Simulation summary

Q: What does r2SCAN give for the (110) surface of MnAg3 (Cmmm)?
A: The surface energy is 1.0 J/m².